{"formula": "MnCu₂Ga", "sg": "Fm3̄m, cubic", "case": "relaxed from Fm-3m", "xc": "r²SCAN-L", "volume [Å^3/atom]": 13.0}
{"formula": "Ba₂IrAl", "sg": "R3m, rhombohedral", "xc": "PET-OMat-S (machine-learned potential)", "volume [Å^3/atom]": 36.7}